Relaxed structures from a DFT study of an O vacancy holding one H in amorphous In-Sn oxide (In:Sn = 1:1)

They can include metastable forms and reference structures, such as a clean host or a free molecule. Learned potentials proposed many of the starting structures, and made any amorphous part.

A periodic cell (HIn28O97Sn28, charge -1), relaxed in HSE06:
154
Lattice="12.6152 0 0 0 12.6152 0 0 0 12.6152" pbc="T T T"
O 7.019 9.498 0.001
O 7.242 12.511 0.083
O 6.521 6.282 0.247
O 2.012 10.091 0.298
In 8.371 1.633 0.425
O 3.493 5.891 0.642
In 8.058 7.806 0.65
In 1.05 11.945 0.568
Sn 0.059 2.919 0.747
Sn 10.453 10.389 0.657
O 4.559 11.014 0.823
O 2.009 3.609 0.92
In 3.994 2.976 0.952
In 6.989 4.359 1.014
In 5.422 0.203 1.097
O 1.016 7.355 1.079
O 4.083 8.427 1.056
O 12.159 9.398 1.128
O 11.546 12.017 1.056
O 12.36 4.847 1.299
Sn 1.679 5.527 1.43
O 6.665 2.222 1.645
Sn 5.089 6.748 1.628
In 10.438 5.837 1.651
O 0.907 1.2 1.813
O 8.982 4.377 1.994
Sn 3.38 10.05 2.12
O 9.432 1.094 2.194
O 6.641 7.907 2.222
O 9.196 10.457 2.224
O 5.402 4.745 2.331
O 9.433 7.618 2.337
Sn 11.497 0.961 2.372
O 2.173 11.606 2.41
O 4.096 1.476 2.451
Sn 0.186 8.377 2.744
O 11.841 6.664 3.084
O 2.045 8.832 3.151
O 6.371 12.469 3.208
In 8.417 12.195 3.303
In 2.311 0.755 3.419
O 2.134 5.5 3.377
In 5.832 1.951 3.626
O 4.571 6.983 3.557
In 9.243 3.274 3.698
O 11.589 9.632 3.741
O 4.668 10.124 3.728
O 11.205 2.512 3.775
Sn 9.595 9.009 3.763
O 12.246 0.051 3.965
In 6.085 8.399 4.103
O 1.57 2.559 4.239
O 7.259 3.372 4.407
In 5.522 5.067 4.444
In 2.757 7.304 4.444
O 4.293 3.335 4.594
O 10.028 4.964 4.718
O 9.697 11.117 4.721
O 7.927 9.166 4.787
O 6.936 6.397 4.928
O 8.626 1.006 4.995
Sn 2.447 4.216 4.987
Sn 11.67 6.122 5.04
O 0.59 7.499 5.125
Sn 11.749 11.166 5.149
In 5.239 11.628 5.128
O 3.302 0.167 5.23
Sn 12.476 2.535 5.307
O 10.225 7.698 5.252
O 0.358 4.551 5.396
O 5.769 1.149 5.648
O 3.65 5.737 5.66
O 1.094 10.854 5.727
In 8.635 6.038 5.956
O 2.866 8.62 5.965
O 5.661 8.842 6.054
O 7.038 11.322 6.235
In 7.457 2.428 6.306
O 0.822 1.045 6.382
Sn 8.909 12.16 6.407
In 4.169 2.091 6.611
Sn 1.016 8.927 6.577
O 11.689 9.631 6.592
O 10.956 12.4 6.578
O 2.759 3.618 6.949
Sn 7.414 9.388 6.856
Sn 2.319 12.035 6.864
O 11.375 2.677 6.979
O 10.885 6.123 6.997
O 5.727 3.493 7.133
O 8.324 4.313 7.199
O 4.239 11.059 7.204
O 8.568 7.729 7.383
Sn 10.585 8.158 7.4
In 4.195 8.794 7.539
O 9.131 10.429 7.51
O 8.393 1.086 7.668
In 3.96 5.294 7.719
Sn 12.074 0.885 7.844
O 5.996 6.318 8.032
O 0.168 7.811 8.033
O 3.327 0.765 8.073
O 2.143 9.821 8.057
In 11.038 4.468 8.262
O 3.02 7.028 8.376
O 6.197 9.074 8.524
O 0.917 12.057 8.492
Sn 6.794 4.513 8.555
O 0.441 5.075 8.83
In 4.786 11.816 9.119
O 0.384 2.096 9.205
O 10.925 0.16 9.306
O 10.616 8.897 9.281
O 4.827 4.476 9.507
Sn 1.248 6.931 9.483
In 10.042 10.89 9.514
O 5.905 0.831 9.626
Sn 7.982 1.134 9.614
O 10.158 3.194 9.615
Sn 6.783 7.435 9.594
O 7.191 2.937 9.697
O 8.062 11.727 9.66
O 10.276 5.86 9.784
Sn 1.446 10.419 9.781
In 2.003 0.827 10.002
Sn 1.345 3.815 10.045
O 7.614 5.555 10.062
O 2.902 2.655 10.295
O 2.965 11.593 10.272
O 8.296 8.246 10.52
O 2.001 8.555 10.547
In 5.107 2.541 10.615
O 2.224 5.545 10.689
O 5.648 10.732 10.673
In 11.333 1.699 10.755
O 5.14 7.571 10.786
Sn 10.23 7.56 10.828
Sn 9.28 4.512 11.022
O 12.333 7.348 11.036
O 12.56 10.31 11.032
O 9.28 1.231 11.192
In 4.317 5.702 11.245
O 0.013 3.363 11.42
Sn 7.516 10.985 11.453
O 0.611 0.611 11.578
O 9.564 11.047 11.62
O 7.957 3.439 12.11
H 10.461 3.797 12.136
In 4.955 9.388 12.074
O 5.118 3.991 12.166
Sn 0.724 8.717 12.179
O 4.427 1.373 12.274
O 9.48 6.188 12.358
O 10.012 8.62 12.51

A periodic cell (HIn28O97Sn28, charge +1), relaxed in r2SCAN:
154
Lattice="12.6152 0 0 0 12.6152 0 0 0 12.6152" pbc="T T T"
O 6.814 6.316 0.248
Sn 10.687 10.367 0.304
In 8.227 1.473 0.436
In 8.169 7.959 0.423
Sn 0.579 2.803 0.544
O 2.142 9.941 0.49
H 11.16 1.568 0.605
In 1.094 11.703 0.622
O 3.662 5.799 0.662
O 7.254 12.149 0.729
O 4.639 10.886 0.881
In 7.312 4.424 1.008
O 4.127 8.351 1.003
In 4.443 3.122 1.118
O 1.043 7.216 1.146
O 11.636 11.958 1.117
In 5.232 0.141 1.215
O 2.349 3.469 1.155
O 12.271 9.333 1.168
O 11.581 1.969 1.414
O 0 4.597 1.385
Sn 1.874 5.439 1.486
In 10.687 5.628 1.491
O 6.644 2.361 1.623
Sn 5.303 6.825 1.593
O 9.366 10.129 1.792
O 9.444 7.291 2.044
O 9.205 0.722 2.139
O 9.197 4.297 2.087
O 5.611 4.848 2.233
O 6.75 8.121 2.157
Sn 3.446 9.969 2.167
O 2.324 11.743 2.346
O 4.117 1.448 2.535
In 8.015 11.511 2.687
Sn 11.052 0.485 2.814
Sn 0.214 8.282 2.793
O 11.78 6.59 3.135
O 2.049 8.859 3.242
O 6.257 12.5 3.306
O 2.175 5.53 3.44
Sn 9.546 8.715 3.398
O 4.665 7.088 3.532
In 2.436 0.652 3.659
In 5.9 2.015 3.677
O 11.475 9.489 3.733
O 4.653 10.119 3.822
In 9.275 3.325 3.863
O 0.019 12.463 3.868
O 11.119 2.189 4.027
O 8.008 9.767 4.018
In 6.218 8.557 4.146
O 1.544 2.453 4.208
O 10.005 11.788 4.2
O 4.312 3.474 4.301
O 7.149 3.667 4.405
In 5.542 5.181 4.365
In 2.861 7.318 4.477
O 6.939 6.599 4.834
O 8.585 1.605 4.881
Sn 2.529 4.126 4.938
O 10.052 4.862 5.105
Sn 11.644 6.111 5.106
O 0.616 7.465 5.099
Sn 11.773 11.055 5.088
O 9.868 7.654 5.18
In 5.326 11.724 5.155
Sn 12.504 2.527 5.396
O 0.386 4.512 5.403
O 3.301 0.014 5.479
O 5.713 1.277 5.705
O 3.648 5.721 5.681
O 1.089 10.718 5.735
O 7.409 11.556 5.845
Sn 9.049 12.603 5.896
In 8.444 6.065 6.037
O 2.887 8.589 6.106
O 5.913 9.088 6.16
In 7.357 2.658 6.278
O 0.72 0.964 6.489
Sn 0.962 8.841 6.53
O 11.623 9.492 6.483
O 10.931 12.324 6.551
O 2.784 3.439 6.894
Sn 2.059 12.008 6.967
In 4.242 1.876 7.065
O 11.43 2.697 7.117
O 5.587 3.588 7.13
O 11.252 6.492 7.064
O 8.25 4.357 7.29
Sn 10.132 8.343 7.263
O 9.088 10.152 7.379
Sn 7.034 10.283 7.402
O 5.304 11.387 7.353
O 8.374 1.173 7.477
In 4.356 8.585 7.576
In 3.913 5.168 7.686
O 8.406 7.424 7.689
Sn 11.956 0.835 7.988
O 5.905 6.34 8.036
In 11.085 4.582 8.138
O 2.88 10.365 8.166
O 3.014 0.605 8.257
O 3.092 6.961 8.394
O 0.744 8.582 8.486
O 0.572 11.741 8.459
Sn 6.67 4.501 8.598
O 0.527 5.16 8.767
O 6.071 9.128 8.794
O 5.428 1.054 9.092
Sn 7.462 0.943 9.199
O 10.684 8.909 9.179
O 7.739 11.472 9.223
In 4.415 11.736 9.209
O 10.586 0.211 9.294
In 9.871 10.855 9.328
O 0.309 1.884 9.471
O 4.756 4.422 9.515
O 10.211 5.886 9.519
Sn 6.954 7.431 9.483
Sn 1.449 6.958 9.58
O 7.191 2.881 9.672
O 10.204 3.276 9.658
Sn 1.385 10.254 9.679
Sn 1.304 3.84 10.031
O 7.49 5.492 10.125
In 1.941 0.854 10.372
O 2.862 2.68 10.362
O 8.436 7.996 10.642
O 2.626 11.583 10.597
In 5.095 2.541 10.657
Sn 10.435 7.497 10.669
O 2.22 8.592 10.683
Sn 9.185 4.586 10.779
O 2.291 5.511 10.761
O 5.269 7.534 10.782
In 10.902 1.687 10.898
O 5.462 11.102 10.855
O 12.518 7.323 10.963
O 7.744 0.661 11.131
In 4.43 5.695 11.249
O 0.057 10.336 11.301
O 9.503 11.094 11.427
O 12.595 3.568 11.46
Sn 7.413 11.265 11.472
In 4.945 9.366 11.972
O 5.423 4.033 12.115
O 9.962 5.892 12.13
O 8.49 3.382 12.209
O 4.543 1.425 12.335
O 10.265 8.529 12.344
Sn 0.879 8.621 12.274
O 7.031 9.525 12.297
O 1.171 0.999 12.4

A periodic cell (HIn28O97Sn28, charge +1), relaxed in HSE06:
154
Lattice="12.6152 0 0 0 12.6152 0 0 0 12.6152" pbc="T T T"
O 6.816 6.303 0.272
Sn 10.669 10.364 0.315
In 8.221 1.483 0.437
In 8.165 7.937 0.429
Sn 0.591 2.813 0.527
O 2.096 9.952 0.524
H 11.196 1.562 0.628
In 1.085 11.725 0.646
O 3.641 5.838 0.658
O 7.251 12.161 0.723
O 4.601 10.906 0.862
In 7.312 4.423 1.029
O 4.152 8.377 1.006
In 4.441 3.115 1.11
O 2.35 3.484 1.15
O 1.043 7.221 1.133
O 12.235 9.298 1.143
O 11.638 11.936 1.124
In 5.238 0.136 1.216
O 11.639 1.941 1.427
O 0.005 4.602 1.375
Sn 1.869 5.448 1.492
In 10.685 5.632 1.508
O 6.659 2.374 1.63
Sn 5.288 6.821 1.593
O 9.38 10.149 1.812
O 9.466 7.32 2.044
O 9.22 0.713 2.121
O 9.196 4.31 2.11
O 5.591 4.847 2.224
O 6.744 8.086 2.163
Sn 3.434 9.978 2.16
O 2.319 11.761 2.358
O 4.133 1.452 2.531
In 8.016 11.516 2.681
Sn 11.046 0.479 2.822
Sn 0.204 8.286 2.768
O 11.79 6.597 3.14
O 2.035 8.846 3.23
O 6.27 12.503 3.308
O 2.174 5.528 3.44
Sn 9.549 8.724 3.406
O 4.65 7.086 3.528
In 2.47 0.665 3.662
In 5.897 2.015 3.673
O 11.476 9.484 3.734
O 4.654 10.128 3.794
In 9.273 3.334 3.88
O 12.601 12.438 3.871
O 11.118 2.183 4.036
O 7.995 9.759 3.989
In 6.211 8.547 4.135
O 1.56 2.441 4.24
O 9.989 11.795 4.217
O 4.305 3.482 4.31
In 5.534 5.18 4.347
O 7.134 3.649 4.399
In 2.85 7.318 4.476
O 8.598 1.622 4.907
Sn 2.527 4.136 4.944
O 6.914 6.588 4.856
O 10.038 4.885 5.082
Sn 11.637 6.112 5.108
O 0.606 7.452 5.125
Sn 11.75 11.054 5.096
O 9.859 7.659 5.178
In 5.335 11.711 5.156
Sn 12.503 2.527 5.396
O 0.376 4.504 5.38
O 3.292 12.586 5.462
O 5.682 1.269 5.691
O 3.641 5.726 5.677
O 1.054 10.722 5.765
Sn 9.04 0.002 5.905
O 7.417 11.555 5.856
In 8.432 6.053 6.039
O 2.858 8.593 6.095
O 5.89 9.126 6.131
In 7.331 2.647 6.275
O 0.704 0.96 6.483
Sn 0.939 8.842 6.523
O 11.601 9.482 6.475
O 10.914 12.325 6.558
O 2.796 3.469 6.889
In 4.221 1.895 7.043
Sn 2.054 12.013 6.962
O 11.452 2.709 7.124
O 11.231 6.47 7.058
O 5.583 3.548 7.162
O 8.214 4.338 7.267
Sn 10.121 8.329 7.26
O 9.063 10.118 7.396
Sn 7.03 10.274 7.4
O 5.311 11.372 7.37
O 8.325 1.158 7.484
In 4.325 8.659 7.552
In 3.945 5.201 7.682
O 8.421 7.391 7.684
Sn 11.962 0.844 7.99
O 5.935 6.293 8.041
O 3.032 0.608 8.216
In 11.122 4.586 8.179
O 2.883 10.376 8.159
O 3.112 6.988 8.387
O 0.763 8.595 8.476
O 0.593 11.758 8.464
Sn 6.68 4.469 8.61
O 6.078 9.08 8.75
O 0.551 5.167 8.774
O 5.42 1.027 9.147
Sn 7.435 0.925 9.21
O 10.666 8.905 9.17
O 7.744 11.467 9.23
In 4.416 11.743 9.219
O 10.602 0.194 9.278
In 9.863 10.85 9.319
O 0.324 1.897 9.45
O 4.757 4.431 9.515
Sn 6.954 7.401 9.47
O 10.245 5.886 9.55
Sn 1.469 6.977 9.575
O 7.158 2.851 9.683
O 10.206 3.292 9.68
Sn 1.397 10.262 9.673
Sn 1.336 3.852 10.024
O 7.524 5.466 10.11
O 2.861 2.665 10.343
In 1.912 0.858 10.361
O 8.425 7.96 10.632
O 2.636 11.608 10.559
In 5.08 2.553 10.658
O 2.315 5.526 10.727
Sn 10.434 7.509 10.667
O 2.216 8.605 10.68
Sn 9.208 4.6 10.805
O 5.303 7.524 10.798
O 5.498 11.061 10.834
In 10.838 1.651 10.907
O 12.524 7.348 10.946
O 7.803 0.649 11.125
In 4.431 5.704 11.247
O 0.084 10.337 11.277
O 9.515 11.085 11.421
O 0.039 3.596 11.455
Sn 7.434 11.269 11.473
In 5.003 9.363 11.993
O 5.385 4.042 12.115
O 9.978 5.897 12.149
O 8.482 3.397 12.221
O 4.588 1.437 12.348
O 10.23 8.548 12.322
Sn 0.872 8.633 12.261
O 7.072 9.541 12.325
O 1.194 1.004 12.404

A periodic cell (HIn28O97Sn28, charge +1), relaxed in r2SCAN:
154
Lattice="12.6152 0 0 0 12.6152 0 0 0 12.6152" pbc="T T T"
H 11.321 0.043 0.197
O 6.637 6.265 0.265
O 2.199 9.894 0.333
Sn 0.48 2.619 0.38
In 1.267 11.755 0.429
In 8.349 1.628 0.516
Sn 10.547 10.219 0.54
O 3.497 5.876 0.643
In 8.056 7.831 0.559
O 7.413 12.31 0.583
O 2.25 3.47 0.893
O 4.528 11.027 0.867
O 11.568 12.019 0.909
In 4.304 3.074 1.047
In 7.175 4.403 1.126
O 0.905 7.179 1.087
O 4.16 8.409 1.096
In 5.393 0.188 1.194
O 12.289 9.431 1.177
O 12.437 4.396 1.386
Sn 1.669 5.346 1.408
In 10.572 5.534 1.528
Sn 5.139 6.739 1.623
O 6.687 2.286 1.696
O 0.519 1.36 1.931
O 9.107 4.143 2.096
O 9.233 10.166 2.061
O 9.476 0.89 2.185
O 9.378 7.253 2.172
O 6.706 7.933 2.23
Sn 3.391 10.011 2.166
O 5.426 4.724 2.3
O 2.179 11.668 2.311
O 4.105 1.457 2.493
Sn 11.397 0.782 2.696
Sn 0.15 8.263 2.812
In 8.258 11.832 2.932
O 11.817 6.498 3.029
O 2.012 8.817 3.131
O 6.335 12.455 3.28
In 2.265 0.75 3.436
O 2.136 5.465 3.353
O 4.608 6.967 3.556
Sn 9.514 8.649 3.575
In 5.834 1.95 3.716
O 11.418 9.498 3.716
O 4.641 10.109 3.764
In 9.188 3.141 3.897
O 12.464 12.341 3.911
O 11.183 2.322 3.971
In 6.107 8.42 4.106
O 1.543 2.505 4.296
O 7.106 3.526 4.444
In 2.769 7.285 4.398
In 5.517 5.079 4.474
O 9.7 11.536 4.509
O 4.249 3.328 4.589
O 8.002 9.349 4.631
O 10.023 4.782 4.891
O 6.925 6.48 4.935
O 8.584 1.405 5.038
Sn 2.435 4.199 4.959
Sn 11.622 6.034 5.005
O 0.543 7.496 5.027
O 10.1 7.503 5.133
O 3.247 0.127 5.248
Sn 11.629 11.058 5.168
In 5.204 11.63 5.176
O 0.363 4.543 5.428
Sn 12.499 2.548 5.452
O 3.618 5.739 5.649
O 5.722 1.179 5.735
O 1.014 10.802 5.75
O 2.881 8.623 5.92
In 8.612 6.045 5.961
O 5.74 8.966 6.042
O 7.08 11.442 6.15
Sn 8.909 12.38 6.237
In 7.358 2.567 6.371
O 0.802 1.032 6.498
Sn 1.014 8.893 6.539
O 11.604 9.518 6.528
In 4.078 2.077 6.643
O 10.964 12.442 6.575
Sn 7.489 9.536 6.823
Sn 2.256 11.971 6.885
O 2.662 3.607 6.966
O 10.949 6.139 6.978
O 11.371 2.698 7.12
O 5.597 3.616 7.112
O 4.259 11.049 7.203
O 8.25 4.409 7.285
O 8.576 7.831 7.38
O 9.159 10.602 7.408
Sn 10.61 8.086 7.502
In 4.239 8.795 7.496
O 8.378 1.175 7.654
In 3.844 5.312 7.701
Sn 12.035 0.875 7.976
O 5.913 6.501 8.028
O 2.13 9.874 8.015
O 3.25 0.709 8.093
O 0.155 7.865 8.055
In 11.07 4.488 8.273
O 2.989 7.107 8.301
Sn 6.641 4.643 8.529
O 6.24 9.27 8.548
O 0.826 12.025 8.6
O 0.466 5.105 8.744
In 4.801 11.794 9.12
O 10.608 8.965 9.327
O 10.81 0.23 9.413
O 5.78 0.991 9.415
O 0.362 2.046 9.385
In 9.896 10.952 9.41
Sn 7.804 1.145 9.533
O 4.764 4.55 9.48
O 10.071 5.966 9.499
Sn 1.276 6.936 9.451
Sn 6.756 7.6 9.59
O 7.276 3.1 9.729
O 7.914 11.702 9.669
O 10.174 3.309 9.79
Sn 1.427 10.395 9.78
In 2.07 0.831 9.997
Sn 1.381 3.83 9.961
O 7.381 5.665 10.104
O 2.951 2.68 10.256
O 2.954 11.554 10.319
O 2.015 8.56 10.529
In 5.086 2.622 10.611
O 2.294 5.576 10.601
O 8.318 8.147 10.671
Sn 8.977 4.607 10.758
Sn 10.295 7.487 10.785
O 5.118 7.678 10.804
O 5.614 10.973 10.838
In 11.014 1.757 10.97
O 12.375 7.34 10.975
O 8.889 1.101 11.195
In 4.343 5.758 11.253
O 0.119 10.433 11.298
O 0.092 3.751 11.424
O 9.599 10.986 11.594
Sn 7.526 11.098 11.57
O 1.197 0.871 11.957
O 5.287 4.078 12.116
In 4.894 9.458 12.076
O 9.78 5.89 12.156
Sn 0.82 8.602 12.233
O 4.667 1.433 12.308
O 8.299 3.518 12.252
O 10.142 8.413 12.538
O 6.992 9.515 12.587

A periodic cell (HIn28O97Sn28, charge +1), relaxed in HSE06:
154
Lattice="12.6152 0 0 0 12.6152 0 0 0 12.6152" pbc="T T T"
H 11.35 0.027 0.199
O 6.674 6.252 0.305
Sn 0.505 2.624 0.358
O 2.156 9.897 0.379
In 1.28 11.77 0.425
In 8.33 1.621 0.492
O 7.385 12.32 0.545
O 3.494 5.885 0.643
In 8.064 7.824 0.598
Sn 10.526 10.232 0.552
O 2.262 3.475 0.922
O 4.529 11.01 0.863
O 11.592 12.004 0.906
In 4.315 3.082 1.041
O 0.918 7.181 1.084
O 4.166 8.408 1.097
In 5.383 0.17 1.191
In 7.208 4.4 1.151
O 12.238 9.381 1.161
O 12.451 4.406 1.37
Sn 1.672 5.349 1.418
In 10.593 5.543 1.543
Sn 5.138 6.729 1.618
O 6.724 2.308 1.699
O 0.494 1.395 1.923
O 9.494 0.869 2.15
O 9.123 4.186 2.14
O 9.246 10.193 2.088
O 9.412 7.29 2.179
O 6.687 7.932 2.229
Sn 3.383 10.012 2.161
O 5.435 4.725 2.288
O 2.205 11.703 2.297
O 4.129 1.465 2.49
Sn 11.399 0.797 2.686
Sn 0.146 8.262 2.803
O 11.832 6.498 3.041
In 8.278 11.856 2.952
O 2.002 8.816 3.13
O 6.357 12.465 3.254
In 2.297 0.767 3.436
O 2.137 5.465 3.359
O 4.599 6.965 3.547
Sn 9.533 8.656 3.597
In 5.846 1.95 3.702
O 11.425 9.488 3.727
O 4.638 10.117 3.752
In 9.197 3.163 3.925
O 12.416 12.315 3.887
O 11.179 2.309 3.988
In 6.106 8.407 4.102
O 1.556 2.496 4.317
O 7.107 3.513 4.439
In 2.766 7.287 4.398
In 5.516 5.077 4.451
O 9.674 11.512 4.54
O 4.255 3.345 4.578
O 8.005 9.302 4.643
O 10.033 4.784 4.925
O 6.922 6.457 4.929
Sn 2.444 4.2 4.959
Sn 11.626 6.04 5.017
O 0.539 7.494 5.039
O 8.592 1.406 5.051
O 10.105 7.479 5.126
O 3.23 0.083 5.24
Sn 11.607 11.066 5.18
In 5.191 11.63 5.17
O 0.366 4.539 5.41
Sn 12.5 2.557 5.455
O 3.618 5.744 5.646
O 5.693 1.172 5.702
O 0.98 10.81 5.769
O 2.854 8.621 5.921
In 8.603 6.043 5.965
O 5.737 8.952 6.028
O 7.069 11.421 6.116
Sn 8.888 12.373 6.247
In 7.345 2.558 6.36
O 0.767 1.025 6.484
Sn 0.995 8.9 6.532
O 11.582 9.504 6.516
O 10.943 12.438 6.591
In 4.084 2.079 6.655
Sn 7.481 9.524 6.811
Sn 2.236 11.973 6.883
O 2.688 3.623 6.95
O 10.967 6.147 6.993
O 11.389 2.717 7.129
O 5.605 3.56 7.142
O 4.249 11.04 7.225
O 8.221 4.397 7.269
O 8.596 7.838 7.348
O 9.118 10.617 7.418
Sn 10.613 8.081 7.508
In 4.23 8.812 7.468
O 8.316 1.15 7.654
In 3.865 5.331 7.694
Sn 12.028 0.89 7.978
O 5.946 6.452 8.032
O 2.098 9.893 8.006
O 3.222 0.711 8.06
O 0.165 7.877 8.057
In 11.095 4.502 8.296
O 3.011 7.123 8.301
Sn 6.646 4.601 8.546
O 6.235 9.214 8.518
O 0.817 12.039 8.603
O 0.482 5.118 8.753
In 4.771 11.756 9.144
O 10.602 8.986 9.312
O 10.804 0.239 9.404
O 5.727 0.935 9.45
O 0.381 2.067 9.36
Sn 1.29 6.954 9.445
In 9.885 10.968 9.402
Sn 7.734 1.116 9.522
O 4.757 4.559 9.469
O 10.113 5.988 9.525
Sn 6.755 7.563 9.577
O 7.185 3.042 9.735
O 7.907 11.687 9.679
O 10.174 3.345 9.812
Sn 1.425 10.405 9.775
In 2.051 0.844 9.977
Sn 1.396 3.839 9.951
O 7.425 5.627 10.09
O 2.954 2.677 10.229
O 2.937 11.575 10.306
O 2.005 8.575 10.529
In 5.076 2.62 10.613
O 2.303 5.591 10.572
O 8.318 8.131 10.611
Sn 9.03 4.654 10.8
Sn 10.294 7.526 10.781
O 5.156 7.639 10.828
O 5.626 10.906 10.825
In 10.943 1.741 10.99
O 12.37 7.381 10.971
O 8.826 1.109 11.165
In 4.324 5.749 11.245
O 0.146 10.443 11.295
O 0.158 3.78 11.434
O 9.601 11.01 11.601
Sn 7.531 11.093 11.566
O 1.249 0.885 11.971
O 5.262 4.086 12.103
In 4.959 9.423 12.106
O 9.819 5.924 12.178
Sn 0.813 8.611 12.233
O 4.703 1.451 12.33
O 8.348 3.537 12.27
O 10.077 8.459 12.51
O 7.04 9.508 12.585

A periodic cell (HIn28O97Sn28, charge +1), relaxed in r2SCAN:
154
Lattice="12.6152 0 0 0 12.6152 0 0 0 12.6152" pbc="T T T"
O 6.484 6.219 0.14
O 7.269 12.425 0.083
O 2.036 10.054 0.263
In 8.429 1.479 0.475
O 3.562 5.811 0.631
In 8.012 7.781 0.563
In 1.028 11.883 0.559
In 3.69 2.644 0.66
Sn 10.451 10.314 0.656
Sn 12.543 2.942 0.839
O 1.904 3.581 0.823
In 6.719 4.205 0.796
O 4.532 10.984 0.77
O 4.07 8.382 1.032
O 11.502 12.002 1.029
In 5.456 0.122 1.097
O 1.057 7.357 1.102
O 12.185 9.392 1.144
H 9.208 3.92 1.193
O 12.394 4.902 1.297
Sn 1.736 5.519 1.388
O 6.697 2.177 1.551
In 10.574 5.982 1.576
Sn 5.12 6.737 1.633
O 0.86 1.195 1.789
O 9.396 4.294 2.09
Sn 3.4 10.023 2.103
O 6.676 7.889 2.185
O 9.185 10.394 2.22
O 9.461 1.062 2.28
O 9.374 7.537 2.313
O 4.061 1.417 2.351
O 5.56 4.824 2.372
O 2.162 11.576 2.377
Sn 11.522 0.843 2.459
Sn 0.243 8.392 2.788
O 11.855 6.701 3.106
O 2.094 8.853 3.193
O 6.379 12.488 3.169
O 2.175 5.495 3.34
In 8.401 12.123 3.337
In 2.265 0.689 3.441
In 5.801 1.988 3.552
O 4.608 7.008 3.566
Sn 9.608 8.94 3.731
O 11.585 9.618 3.745
O 4.707 10.142 3.691
O 11.298 2.41 3.831
In 9.312 3.108 3.841
O 12.429 12.555 3.963
In 6.116 8.421 4.081
O 1.606 2.542 4.205
O 7.273 3.386 4.38
In 5.608 5.089 4.456
In 2.792 7.289 4.454
O 4.357 3.329 4.552
O 7.953 9.238 4.745
O 9.742 11.177 4.722
O 10.059 4.873 4.779
Sn 2.51 4.202 4.922
O 8.69 1.088 4.993
Sn 11.69 6.092 5.042
O 6.972 6.466 4.985
O 0.621 7.494 5.123
In 5.261 11.602 5.145
O 10.212 7.66 5.247
Sn 11.788 11.125 5.177
O 3.305 0.191 5.262
Sn 12.56 2.554 5.368
O 0.419 4.558 5.399
O 5.784 1.129 5.587
O 3.7 5.717 5.646
O 1.142 10.821 5.742
In 8.672 6.011 5.983
O 2.919 8.6 5.986
O 5.685 8.969 6.023
O 7.11 11.384 6.231
In 7.435 2.401 6.287
O 0.887 1.063 6.437
Sn 8.984 12.205 6.42
In 4.151 2.027 6.55
Sn 1.058 8.897 6.602
O 11.715 9.611 6.613
O 11.025 12.427 6.573
Sn 7.467 9.426 6.83
O 2.763 3.57 6.897
Sn 2.34 12.005 6.902
O 11.398 2.683 7.024
O 10.919 6.106 6.993
O 5.732 3.39 7.183
O 4.276 11.088 7.187
O 8.326 4.297 7.261
O 8.563 7.735 7.412
Sn 10.604 8.131 7.416
In 4.242 8.799 7.55
O 9.196 10.438 7.506
O 8.479 1.149 7.677
In 3.896 5.258 7.705
Sn 12.11 0.888 7.883
O 5.94 6.304 8.024
O 0.174 7.804 8.059
O 2.199 9.827 8.072
O 3.352 0.776 8.15
In 11.054 4.438 8.263
O 3.001 6.992 8.387
Sn 6.739 4.489 8.546
O 6.231 9.113 8.514
O 0.918 12.042 8.524
O 0.427 5.044 8.886
In 4.821 11.861 9.102
O 10.893 0.166 9.305
O 0.397 2.086 9.286
O 10.603 8.856 9.304
O 5.993 0.939 9.461
O 4.794 4.397 9.501
Sn 1.254 6.896 9.498
In 10.079 10.863 9.507
Sn 8.07 1.148 9.621
O 10.11 5.874 9.605
Sn 6.758 7.467 9.567
O 8.083 11.733 9.648
O 10.226 3.207 9.766
Sn 1.462 10.394 9.806
O 7.424 3.054 9.907
In 2.037 0.804 10.027
O 7.428 5.563 10.122
Sn 1.237 3.811 10.211
O 2.993 11.563 10.295
In 5.03 2.467 10.501
O 2.816 2.662 10.557
O 8.271 8.155 10.633
O 2.016 8.523 10.56
O 5.641 10.756 10.635
O 5.078 7.586 10.721
In 11.384 1.567 10.841
Sn 9.069 4.52 10.801
O 2.198 5.532 10.778
Sn 10.255 7.488 10.809
O 12.334 7.272 11.042
O 12.537 10.28 11.039
O 9.32 1.182 11.249
In 4.329 5.685 11.238
Sn 7.513 10.917 11.413
O 12.392 3.4 11.5
O 0.614 0.577 11.589
O 9.568 10.935 11.604
In 4.857 9.385 12.001
O 4.45 1.139 12.096
O 5.049 3.828 12.141
O 9.654 5.97 12.224
Sn 0.727 8.675 12.183
O 8.464 3.53 12.464
O 10.047 8.471 12.565
O 6.939 9.471 12.594
